- TiSi(100) in Cmmm, film thickness 9.1 Å: DFT (LDA) DOS within ~0.2 eV of EF 0.845 states/eV per atom
- C15 CaAl2 in Fd-3m, neutral Ca vacancy, 24-atom cell, Al-rich: revTPSS (remark: doubtful: it includes the strain energy of another functional's geometry) defect formation energy 1.50 eV
- zincblende AlP(110) in F-43m, film thickness 5.8 Å: DFT-PBEsol specific surface energy 1.05 J/m2
- wurtzite BeO in P63mc, Li substituting for Be, under +2.4% of biaxial strain in the (0001) plane, 4.17% Li: DFT-PBE lattice parameter a 2.779 angstrom, c 4.379 angstrom, average bond length at the dopant site (4 nearest neighbors) 1.869 angstrom, ΔV_atom/V_atom 0.254 %
- Rh2O3(II)-type In2O3(100), film thickness 4.0 Å: MACE-MPA-0+D3(BJ) (machine-learned potential) specific surface energy 1.37 J/m2
- Mg4ZnO5 in R-3m, Ag substituting for Mg (site 2 of 2), substituted fraction x = 1/16: DFT-PBE net spin magnetisation per cell 1 μB, maximum site-projected spin moment 0.365 μB
- CdBiS2I in C2/m: DFT-PBEsol cell volume per atom 26.1 Å^3/atom
- marcasite-type FeP2, neutral P monovacancy, 24-atom host supercell: DFT (LDA) (remark: doubtful) net spin magnetisation per cell 0.376 μB, maximum site-projected spin moment 0.114 μB
- LaYTa2O8 in P2: MACE-MPA-0 (machine-learned potential) incompressibility 128 GPa
- ScZnInO4 in R3m, neutral antisite Zn on the In sublattice, 28-atom cell, chemical potentials of the pure elements: DFT-r2SCAN (remark: doubtful: it includes the strain energy of another functional's geometry) defect formation energy 2.90 eV
- Ga2AlAs3(100) in Imm2, film thickness 8.0 Å: DFT-r2SCAN ⟨dNN⟩ 2.432 angstrom, film thickness t from the outermost nuclear positions 6.511 angstrom, smallest interatomic separation 2.418 angstrom
- β-CoAl(110), film thickness 8.1 Å: DFT-PBE specific surface energy 2.17 J/m2